According to r2SCAN, Y6PdAs2Se3 in C2/m, monoclinic has a shortest Y–Pd bond length of 2.83 angstrom, a shortest Y–As bond length of 2.84 angstrom and a shortest Y–Se bond length of 2.90 angstrom.